Relaxed structures from a DFT study of a Ga vacancy near the interface of Al2O3 on In0.5Ga0.5As(110)

They can include metastable forms and reference structures, such as a clean host or a free molecule. Learned potentials proposed many of the starting structures, and made any amorphous part.

A periodic cell (Al60As54Ga29H4In24O90, charge -1), relaxed in HSE06:
261
Lattice="11.849 0 0 0 12.4576 0 0.4713 -0.3127 30.4117" pbc="T T T"
As 1.662 4.136 0.168
As 1.646 8.237 0.211
As 7.38 8.251 0.195
As 1.643 12.44 0.318
As 7.824 4.119 0.412
Ga 3.113 6.196 0.507
Ga 9.093 1.891 0.637
Ga 8.919 6.434 0.65
Ga 8.973 10.012 0.724
Ga 2.746 10.307 0.848
As 7.77 12.267 0.839
Ga 2.774 2.102 0.879
H 8.593 12.278 2.113
In 0.249 4.137 2.379
In 6.145 4.173 2.5
In 0.297 8.224 2.46
In 6.09 8.222 2.487
In 0.196 12.371 2.508
As 10.51 2.039 2.628
As 4.485 2.128 2.63
As 4.468 6.176 2.595
As 10.46 6.204 2.561
As 4.439 10.27 2.625
As 10.478 10.251 2.643
In 5.872 12.412 2.714
As 1.75 -0.035 4.636
As 1.713 4.141 4.596
As 7.691 4.131 4.618
Ga 9.066 6.213 4.647
As 1.76 8.242 4.643
As 7.656 8.266 4.605
As 7.627 -0.032 4.687
Ga 9.033 2.041 4.662
Ga 3.092 2.079 4.705
Ga 3.152 6.177 4.676
Ga 3.098 10.331 4.712
Ga 9.024 10.338 4.664
In 0.15 -0.012 6.713
As 10.392 2.054 6.743
In 0.139 4.134 6.696
In 6.098 4.135 6.714
As 4.489 6.197 6.743
As 10.399 6.213 6.737
In 0.142 8.289 6.708
In 6.083 8.273 6.714
As 4.496 10.358 6.744
As 10.395 10.372 6.715
In 6.072 -0.005 6.805
As 4.477 2.072 6.76
As 1.741 -0.001 8.79
Ga 3.094 2.086 8.832
As 1.715 4.153 8.795
As 7.675 4.152 8.805
Ga 3.094 6.229 8.792
Ga 9.043 6.236 8.834
As 1.725 8.307 8.796
As 7.668 8.301 8.799
Ga 3.111 10.375 8.8
Ga 9.024 10.389 8.786
As 7.657 0.009 8.879
Ga 9.04 2.074 8.852
As 4.459 6.244 10.843
As 4.513 10.381 10.833
As 10.382 10.407 10.828
In 12.001 0.007 10.878
As 4.449 2.093 10.912
As 10.395 2.088 10.939
In 6.057 4.162 10.873
In 11.978 4.169 10.897
As 10.405 6.257 10.918
In 6.086 8.294 10.9
In 12.002 8.354 10.909
In 6.059 0.035 10.982
As 1.766 -0.024 12.936
Ga 3.052 6.323 12.878
Ga 3.206 10.41 12.922
Ga 9.083 10.417 12.938
Ga 3.059 2.094 12.99
Ga 9.006 2.085 13.04
As 1.743 4.202 12.953
As 7.63 4.174 12.969
Ga 9.014 6.239 13.005
As 7.682 8.32 12.974
As 1.694 8.396 13.017
As 7.646 0.041 13.066
In 5.833 4.264 14.89
As 4.363 6.393 14.939
As 4.706 10.563 14.926
In 11.844 12.254 14.86
As 10.532 2.047 15.038
As 4.342 2.166 15.12
In 12.058 4.15 15.069
As 10.452 6.226 15.062
In 6.118 8.369 15.086
In 11.817 8.552 15.087
As 10.045 10.429 15.122
In 6.239 0.328 15.308
Ga 2.624 6.52 16.706
Ga 3.104 10.414 16.749
As 1.635 -0.035 16.891
As 7.523 3.887 16.887
Ga 2.762 2.085 17.085
Ga 9.071 5.869 17.068
As 1.473 8.594 17.182
As 1.498 4.337 17.338
As 7.389 7.681 17.328
Ga 9.896 1.641 17.426
As 7.452 1.516 17.555
H 6.656 4.43 17.983
H 4.072 10.514 17.987
O 10.281 10.067 18.126
O 3.609 6.579 18.34
O 10.919 2.847 18.503
Al 9.01 9.075 18.563
O 10.482 0.48 18.916
O 3.334 1.452 18.917
O 9.94 5.53 18.879
O 5.017 3.976 19.203
Al 11.366 4.476 19.182
Al 10.881 11.247 19.182
Al 2.031 0.025 19.303
Al 3.84 5.223 19.404
Al 3.881 7.778 19.602
O 5.118 8.999 19.577
O 7.779 10.022 19.576
O 5.781 11.81 19.598
Al 6.889 8.457 19.707
O 0.697 11.191 19.656
O 8.752 7.819 19.84
Al 11.175 1.798 19.985
Al 4.022 2.623 20.028
Al 8.961 6.167 20.232
Al 4.7 10.645 20.18
O 3.003 11.122 20.196
O 1.07 1.315 20.295
O 2.799 4.059 20.255
O 0.685 5.636 20.425
O 2.4 8.233 20.444
Al 1.613 9.9 20.437
Al 6.265 3.983 20.481
O 4.59 6.431 20.507
Al 6.255 0.58 20.634
O 5.944 2.285 20.633
O 7.363 5.382 20.556
O 11.763 8.726 20.626
O 10.91 3.582 20.769
O 10.116 10.855 20.804
Al 0.886 7.328 20.935
Al 8.379 11.02 20.871
O 7.98 0.33 21.048
O 6.685 7.922 21.435
Al 1.67 4.568 21.509
O 10.586 1.15 21.644
Al 5.951 6.289 21.64
O 3.525 2.08 21.688
Al 1.839 1.737 21.801
O 9.8 5.954 21.845
Al 11.21 9.918 21.894
O 5.483 4.502 21.979
O 4.999 10.202 21.997
O 5.272 0.346 22.057
Al 8.907 1.328 22.157
Al 10.13 4.19 22.222
O 1.221 10.085 22.184
O 7.778 10.394 22.42
O 1.129 3.167 22.523
Al 6.404 9.257 22.542
O 8.676 3.083 22.562
O 2.628 5.409 22.72
O 0.564 6.987 22.726
Al 4.855 1.909 22.939
Al 11.417 0.38 23.014
O 1.371 0.487 22.976
Al 10.632 7.122 22.994
O 10.449 8.845 23.113
O 5.178 6.578 23.192
Al 4.748 11.559 23.182
O 10.997 11.214 23.3
Al 4.325 5 23.353
O 8.889 0.398 23.67
O 11.065 4.354 23.701
Al 1.967 9.661 23.681
O 2.863 8.151 23.836
O 6.434 1.906 23.898
Al 1.956 6.584 23.92
O 4.277 3.372 24.021
Al 7.937 11.338 23.964
O 4.082 0.699 24.133
Al 7.56 3.248 24.089
O 3.243 10.842 24.13
O 6.078 8.733 24.174
O 6.231 11.613 24.174
O 11.136 1.531 24.322
Al 0.428 2.953 24.263
Al 4.494 7.634 24.403
Al 2.338 0.543 24.468
O 6.922 4.712 24.648
O 10.118 6.703 24.616
Al 10.725 9.994 24.556
O 3.579 5.995 24.915
O 0.704 9.653 24.899
O 8.859 10.211 24.945
O 2.04 2.209 24.96
Al 9.482 1.243 25.178
Al 11.213 5.308 25.235
Al 5.959 0.6 25.25
O 8.79 2.872 25.323
O 0.892 6.355 25.388
Al 3.689 2.748 25.544
O 12.065 3.807 25.818
O 7.699 0.398 25.928
Al 6.536 8.482 25.878
Al 3.332 10.991 25.946
O 2.065 -0.232 26.02
O 7.511 6.984 26.048
Al 9.261 7.004 26.143
O 4.81 8.135 26.127
O 4.996 1.76 26.325
Al 6.84 5.277 26.271
O 10.77 10.263 26.349
O 4.928 11.454 26.311
Al 3.774 5.578 26.639
O 2.989 3.951 26.715
O 10.18 5.612 26.738
Al 0.655 9.911 26.738
O 10.07 1.374 26.834
O 2.523 9.687 26.817
Al 8.985 10.056 26.762
O 7.13 9.782 26.907
Al 8.968 3.006 27.118
O 5.367 5.404 27.069
Al 1.174 6.776 27.127
Al 1.311 3.627 27.192
O 9.44 8.33 27.282
O 2.889 6.929 27.434
O 7.721 4.266 27.463
Al 3.729 8.537 27.509
O 12.152 8.238 27.573
Al 7.914 0.296 27.689
Al 5.756 10.699 27.68
Al 1.759 0.292 27.784
O 0.933 1.946 27.788
O 0.734 5.218 27.921
O 0.498 11.433 27.932
O 9.074 11.428 27.953
Al 4.953 1.171 28.066
Al 11.072 1.814 28.195
O 8.035 1.945 28.241
O 6.285 -0.161 28.292
O 3.38 0.528 28.25
O 10.389 3.463 28.275
Al 10.847 5.164 28.317
O 4.739 9.548 28.468
Al 10.666 8.219 28.602
Al 6.953 3.274 28.832
Al 10.723 11.447 28.751
O 5.435 2.526 29.012
O 10.515 6.563 29.326
O 10.693 0.677 29.466
O 10.588 9.782 29.47
H 4.658 5.893 29.767

A periodic cell (Al60As54Ga29H4In24O90, charge -2, net moment 1 μB), relaxed in HSE06:
261
Lattice="11.849 0 0 0 12.4576 0 0.4713 -0.3127 30.4117" pbc="T T T"
As 1.637 4.075 0.181
As 1.638 8.182 0.211
As 7.391 8.237 0.159
As 1.621 12.365 0.343
As 7.844 4.117 0.404
Ga 3.092 6.13 0.506
Ga 9.12 1.88 0.594
Ga 8.937 6.428 0.614
Ga 8.974 10.023 0.669
As 7.776 12.264 0.822
Ga 2.727 2.027 0.892
Ga 2.741 10.246 0.865
H 8.579 12.278 2.108
In 0.22 4.084 2.384
In 0.275 8.177 2.449
In 6.084 8.165 2.45
In 6.13 4.115 2.47
In 0.165 12.31 2.52
As 10.484 1.986 2.629
As 4.462 2.07 2.619
As 4.454 6.119 2.585
As 10.44 6.159 2.551
As 4.429 10.206 2.638
As 10.444 10.196 2.627
In 5.854 12.356 2.692
As 7.648 4.049 4.607
As 1.676 4.066 4.599
Ga 9.024 6.134 4.629
As 1.727 8.168 4.633
As 7.611 8.185 4.594
Ga 8.98 10.256 4.647
As 1.711 12.344 4.649
Ga 3.054 2 4.696
Ga 8.992 1.96 4.658
Ga 3.12 6.102 4.663
Ga 3.066 10.256 4.722
As 7.583 12.344 4.682
In 6.038 4.031 6.698
In 11.929 4.034 6.692
As 4.433 6.097 6.74
As 10.339 6.114 6.725
In 6.025 8.176 6.703
In 11.935 8.19 6.684
As 10.335 10.271 6.707
In 11.942 12.344 6.719
As 4.415 1.97 6.759
As 10.332 1.952 6.75
As 4.437 10.261 6.769
In 6.017 12.353 6.801
Ga 3.012 1.962 8.827
As 1.631 4.03 8.802
As 7.595 4.021 8.797
Ga 3.015 6.104 8.784
Ga 8.956 6.108 8.814
As 1.653 8.187 8.775
As 7.589 8.184 8.796
Ga 3.038 10.259 8.832
Ga 8.951 10.273 8.781
As 1.658 12.335 8.81
Ga 8.965 1.945 8.865
As 7.575 12.342 8.89
As 4.376 6.098 10.831
As 10.288 10.275 10.83
As 4.351 1.937 10.903
In 5.955 4.002 10.857
In 11.884 4.016 10.911
As 10.296 6.102 10.896
In 5.98 8.169 10.892
In 11.881 8.2 10.852
As 4.401 10.253 10.892
In 11.913 12.328 10.906
In 5.98 -0.108 11.017
As 10.29 1.938 10.973
Ga 2.961 6.142 12.866
As 1.577 8.198 12.936
Ga 8.943 10.322 12.926
Ga 2.995 1.92 13.009
As 1.652 4.024 12.967
As 7.516 3.994 12.951
Ga 8.857 6.073 12.958
As 7.575 8.191 12.954
Ga 3.05 10.226 12.986
As 1.645 12.284 12.987
Ga 8.866 1.887 13.082
As 7.461 -0.131 13.165
In 5.764 4.079 14.905
As 4.295 6.22 14.913
In 11.621 8.305 14.881
In 11.72 12.101 14.938
As 10.278 6.035 14.985
As 4.374 1.911 15.081
As 10.393 1.895 15.116
In 11.933 4.003 15.071
In 6.002 8.239 15.061
As 9.941 10.247 15.095
As 4.449 10.33 15.056
In 6.232 -0.026 15.691
Ga 2.541 6.349 16.657
Ga 2.7 9.918 16.728
Ga 2.725 1.967 16.907
As 1.628 12.224 16.909
As 7.424 3.999 16.978
Ga 8.992 5.933 17.089
As 1.028 8.181 17.093
As 1.454 4.2 17.292
As 7.368 7.808 17.3
Ga 9.812 1.687 17.553
As 7.404 1.726 17.874
H 6.484 4.674 17.928
H 3.44 9.449 18.188
O 10.373 10.095 18.189
O 3.573 6.627 18.261
O 10.902 2.895 18.531
Al 9.023 9.168 18.533
O 3.299 1.51 18.786
O 9.934 5.583 18.87
O 10.568 0.509 18.958
Al 11.368 4.54 19.18
Al 10.978 11.284 19.228
Al 2.075 0.116 19.261
O 5.011 3.976 19.308
Al 3.833 8.047 19.341
Al 3.926 5.396 19.447
O 5.852 12.014 19.511
O 5.185 9.199 19.613
O 7.844 10.134 19.604
Al 6.911 8.576 19.709
O 0.801 11.173 19.718
O 8.712 7.882 19.761
Al 3.752 2.795 19.857
Al 11.237 1.869 20
O 2.745 4.251 20.173
Al 8.972 6.253 20.228
O 3.169 11.326 20.229
O 1.147 1.376 20.283
O 2.27 8.389 20.312
Al 4.885 10.843 20.27
O 0.675 5.728 20.424
O 4.599 6.724 20.396
Al 6.423 0.775 20.546
Al 6.311 4.06 20.546
O 7.348 5.507 20.531
Al 1.901 10.128 20.542
O 11.02 3.647 20.778
O 10.224 10.886 20.854
Al 8.485 11.081 20.915
O 8.103 0.369 21.042
Al 0.851 7.403 20.963
O 6.317 2.445 21.133
O 11.244 8.331 21.107
O 6.749 8.055 21.443
O 3.621 2.165 21.514
Al 1.662 4.681 21.512
O 10.66 1.223 21.641
Al 5.922 6.467 21.567
Al 1.948 1.788 21.789
O 9.815 6.005 21.817
O 5.376 0.386 21.943
O 5.391 4.733 21.874
Al 11.178 9.918 22.018
O 5.081 10.307 22.044
Al 8.97 1.43 22.138
Al 10.213 4.293 22.206
O 1.218 10.008 22.166
O 1.251 3.217 22.494
O 7.872 10.48 22.474
O 8.8 3.179 22.575
Al 6.486 9.352 22.585
Al 5.079 2.043 22.714
O 2.681 5.488 22.706
O 0.686 7.033 22.78
Al 10.721 7.323 22.808
O 1.466 0.521 22.925
Al 11.505 0.46 22.995
O 5.205 6.727 23.158
Al 4.836 11.711 23.168
Al 4.373 5.119 23.316
O 11.098 11.308 23.348
O 10.472 8.976 23.367
O 11.204 4.397 23.645
O 8.975 0.507 23.661
Al 1.989 9.736 23.718
O 6.556 2.013 23.873
O 4.389 3.458 23.913
Al 2.04 6.662 23.931
O 2.926 8.263 23.889
O 4.181 0.826 24.003
Al 8.009 11.471 24.001
Al 7.689 3.349 24.066
O 3.236 10.99 24.098
Al 0.533 3.023 24.226
O 6.151 8.838 24.214
O 6.296 11.745 24.181
O 11.248 1.602 24.308
Al 2.462 0.564 24.415
Al 4.566 7.734 24.419
O 10.205 6.727 24.482
O 7.004 4.791 24.617
Al 10.791 10.156 24.673
O 2.132 2.248 24.89
O 3.662 6.074 24.9
O 0.774 9.81 24.968
O 8.939 10.417 25.033
Al 9.606 1.346 25.15
Al 11.313 5.402 25.142
Al 6.088 0.789 25.168
O 8.904 2.967 25.31
Al 3.774 2.809 25.418
O 0.989 6.434 25.4
O 12.167 3.89 25.77
O 7.762 0.516 25.907
Al 6.608 8.538 25.907
Al 3.363 11.024 25.94
O 2.171 -0.134 26.016
O 7.601 7.05 26
Al 9.364 7.067 26.007
Al 6.93 5.353 26.242
O 4.887 8.182 26.152
O 5.034 1.799 26.266
O 4.953 11.395 26.321
O 10.84 10.358 26.477
O 3.08 3.999 26.642
Al 3.861 5.63 26.619
O 10.285 5.697 26.663
O 10.161 1.436 26.815
O 2.587 9.725 26.846
Al 0.736 9.969 26.805
Al 9.023 10.118 26.812
O 5.457 5.472 27.046
O 7.189 9.82 26.96
Al 9.046 3.07 27.1
Al 1.402 3.691 27.137
Al 1.257 6.825 27.133
O 9.513 8.369 27.202
O 7.805 4.338 27.437
O 2.973 6.97 27.441
Al 3.806 8.581 27.532
O 12.226 8.284 27.585
Al 1.841 0.383 27.748
Al 7.943 0.368 27.664
Al 5.789 10.736 27.703
O 1.004 2.021 27.756
O 0.819 5.26 27.912
O 0.602 11.516 27.948
Al 4.997 1.24 28.023
O 9.093 11.51 27.971
Al 11.147 1.885 28.183
O 8.103 2.011 28.214
O 10.452 3.532 28.249
Al 10.917 5.229 28.248
O 6.316 -0.095 28.26
O 3.434 0.61 28.302
O 4.804 9.57 28.527
Al 10.703 8.251 28.553
Al 10.78 11.497 28.687
Al 7.015 3.344 28.787
O 5.493 2.613 28.928
O 10.547 6.597 29.284
O 10.746 0.731 29.439
O 10.603 9.822 29.419
H 4.629 5.822 29.759

A periodic cell (Al60As54Ga29H4In24O90, charge -3), relaxed in HSE06:
261
Lattice="11.849 0 0 0 12.4576 0 0.4713 -0.3127 30.4117" pbc="T T T"
As 1.634 4.067 0.186
As 1.636 8.174 0.212
As 7.389 8.234 0.16
As 1.623 12.357 0.339
As 7.838 4.113 0.406
Ga 3.091 6.121 0.512
Ga 9.118 1.879 0.588
Ga 8.937 6.425 0.611
Ga 8.975 10.021 0.661
As 7.774 12.26 0.811
Ga 2.729 2.021 0.893
Ga 2.738 10.236 0.87
H 8.576 12.273 2.098
In 0.223 4.072 2.393
In 6.13 4.103 2.481
As 10.439 6.148 2.548
In 0.276 8.167 2.451
In 6.086 8.154 2.456
In 0.172 12.302 2.524
As 10.483 1.974 2.624
As 4.46 2.058 2.626
As 4.454 6.108 2.59
As 4.428 10.196 2.639
As 10.446 10.189 2.619
In 5.856 12.346 2.692
As 7.651 4.033 4.613
As 1.676 4.052 4.609
Ga 9.027 6.119 4.633
As 1.728 8.153 4.634
As 7.614 8.171 4.597
Ga 8.986 10.242 4.644
Ga 8.997 1.944 4.664
Ga 3.056 1.986 4.712
Ga 3.123 6.086 4.672
Ga 3.068 10.241 4.73
As 1.71 12.33 4.658
As 7.586 12.33 4.678
In 6.042 4.009 6.713
In 11.934 4.015 6.712
As 4.437 6.077 6.745
As 10.34 6.095 6.727
In 6.029 8.159 6.715
In 11.938 8.171 6.69
As 10.34 10.253 6.701
In 11.948 12.327 6.742
As 10.335 1.934 6.756
As 4.414 1.952 6.775
As 4.439 10.244 6.772
In 6.02 12.337 6.803
As 1.635 4.007 8.82
As 7.596 3.998 8.808
Ga 3.021 6.081 8.797
Ga 8.958 6.086 8.826
As 1.659 8.164 8.773
As 7.59 8.165 8.805
Ga 3.043 10.239 8.848
Ga 8.959 10.254 8.782
As 1.662 12.317 8.833
Ga 3.022 1.94 8.867
Ga 8.97 1.922 8.883
As 7.58 12.321 8.88
As 4.379 6.073 10.839
As 10.306 10.253 10.818
As 4.35 1.906 10.946
In 5.953 3.971 10.877
In 11.894 3.983 10.945
As 10.304 6.072 10.899
In 5.978 8.156 10.912
In 11.885 8.172 10.853
As 4.399 10.244 10.902
In 11.921 12.311 10.946
As 10.289 1.913 10.994
In 6.004 12.33 11.026
Ga 2.965 6.107 12.888
As 1.595 8.174 12.919
Ga 8.946 10.348 12.905
As 1.662 3.979 13.002
As 7.522 3.975 12.961
Ga 8.863 6.062 12.969
As 7.597 8.189 12.95
Ga 3.042 10.21 13.011
As 1.622 12.274 13.045
Ga 8.81 1.833 13.088
Ga 3.029 1.879 13.117
As 7.415 12.278 13.193
In 5.733 3.96 14.891
As 4.343 6.173 14.901
In 11.655 8.319 14.866
As 10.329 6.045 14.959
In 5.974 8.249 15.025
As 4.447 10.354 15.035
In 11.947 3.978 15.124
As 9.955 10.242 15.075
In 11.717 12.127 15.053
As 4.458 1.747 15.156
As 10.317 1.904 15.192
In 6.477 12.217 16.043
Ga 2.585 6.359 16.633
Ga 2.728 9.923 16.732
Ga 2.843 2.007 17.014
As 7.384 4.213 16.972
As 1.698 12.258 16.956
Ga 9.04 6.033 17.051
As 1.054 8.181 17.08
As 7.417 7.909 17.242
As 1.536 4.228 17.291
Ga 9.839 1.877 17.645
H 6.429 5.06 17.756
H 3.455 9.454 18.194
O 10.384 10.194 18.163
O 3.589 6.625 18.257
As 7.665 2.434 18.547
O 11.15 2.923 18.512
Al 9.04 9.25 18.486
O 10.015 5.632 18.827
O 3.377 1.539 18.917
O 10.498 0.581 18.996
O 5.091 4.04 19.217
Al 11.438 4.58 19.189
Al 10.975 11.364 19.229
Al 2.12 0.157 19.307
Al 3.966 5.36 19.411
Al 3.853 8.007 19.362
O 5.813 11.948 19.507
O 5.203 9.157 19.605
O 7.844 10.167 19.581
O 8.777 7.937 19.703
Al 6.954 8.578 19.667
O 0.784 11.193 19.741
Al 11.23 1.917 20.02
Al 4.041 2.749 20.037
O 2.887 4.189 20.244
Al 9.023 6.301 20.166
O 1.099 1.359 20.298
O 2.282 8.376 20.315
Al 4.859 10.776 20.274
O 3.16 11.3 20.253
Al 6.501 3.996 20.368
O 7.399 5.584 20.449
O 0.745 5.685 20.417
O 4.613 6.682 20.402
Al 1.878 10.116 20.525
Al 6.295 0.715 20.555
O 10.936 3.666 20.759
O 10.2 10.921 20.848
O 5.82 2.388 20.926
Al 8.457 11.127 20.886
O 8.011 0.426 21.038
Al 0.88 7.374 20.953
O 11.28 8.32 21.093
O 6.802 8.044 21.4
Al 1.762 4.658 21.508
Al 6.005 6.421 21.499
O 3.505 2.094 21.647
O 10.627 1.254 21.661
Al 1.845 1.795 21.801
O 9.823 6.036 21.791
O 5.611 4.669 21.864
O 5.321 0.314 21.981
Al 11.172 9.925 21.984
O 5.069 10.241 22.047
Al 8.934 1.458 22.121
Al 10.15 4.312 22.187
O 1.209 9.999 22.161
O 7.856 10.495 22.439
O 8.701 3.203 22.55
O 1.182 3.251 22.493
Al 6.506 9.317 22.546
Al 4.969 1.977 22.734
O 2.76 5.464 22.706
O 0.707 6.988 22.767
Al 10.74 7.324 22.782
O 1.396 0.536 22.963
Al 11.439 0.465 23.019
O 5.245 6.717 23.094
Al 4.807 11.629 23.191
Al 4.494 5.083 23.262
O 10.467 8.973 23.331
O 11.073 11.302 23.339
O 8.944 0.508 23.636
O 11.108 4.385 23.655
Al 1.984 9.697 23.701
O 6.513 1.981 23.808
O 4.377 3.438 23.897
Al 2.084 6.624 23.913
O 2.939 8.234 23.863
Al 7.592 3.358 24.048
Al 7.991 11.46 23.97
O 4.166 0.782 24.064
O 3.239 10.936 24.092
Al 0.471 3.034 24.214
O 6.185 8.812 24.183
O 6.281 11.708 24.189
O 11.189 1.614 24.327
Al 2.423 0.6 24.419
Al 4.593 7.707 24.369
O 10.209 6.753 24.471
Al 10.781 10.142 24.647
O 6.872 4.767 24.657
O 2.108 2.276 24.896
O 3.723 6.07 24.889
O 0.765 9.783 24.951
O 8.926 10.411 25.009
Al 6.032 0.766 25.147
Al 9.525 1.355 25.141
Al 11.299 5.417 25.121
O 8.821 2.98 25.294
Al 3.76 2.83 25.412
O 1.006 6.418 25.377
O 12.144 3.905 25.756
O 7.736 0.531 25.887
Al 6.607 8.543 25.882
Al 3.346 11.03 25.918
O 2.139 -0.14 25.996
O 7.592 7.044 25.99
Al 9.354 7.076 25.991
O 4.882 8.205 26.111
O 5.032 1.829 26.261
Al 6.893 5.366 26.272
O 4.929 11.436 26.317
O 10.831 10.359 26.451
O 3.075 4.02 26.634
Al 3.868 5.647 26.611
O 10.276 5.709 26.647
O 10.111 1.462 26.801
O 2.576 9.736 26.834
Al 0.724 9.968 26.782
Al 9.014 10.128 26.788
O 7.177 9.832 26.936
Al 9.011 3.084 27.086
Al 1.391 3.698 27.107
O 5.446 5.521 27.12
Al 1.252 6.825 27.109
O 9.498 8.378 27.188
O 2.965 6.985 27.421
O 7.786 4.355 27.451
Al 3.805 8.589 27.494
Al 7.927 0.381 27.644
O 12.214 8.282 27.564
Al 1.819 0.391 27.727
O 0.978 2.03 27.732
Al 5.779 10.748 27.679
O 0.81 5.263 27.897
O 0.585 11.52 27.934
O 9.083 11.522 27.947
Al 4.982 1.253 28.009
O 6.304 -0.086 28.247
Al 11.118 1.899 28.158
O 8.074 2.022 28.206
O 10.427 3.545 28.234
Al 10.908 5.236 28.229
O 3.41 0.634 28.278
Al 10.691 8.254 28.535
O 4.798 9.576 28.496
Al 10.765 11.503 28.674
Al 6.995 3.35 28.794
O 5.473 2.615 28.936
O 10.537 6.603 29.269
O 10.733 0.74 29.417
O 10.592 9.826 29.401
H 4.629 5.814 29.768
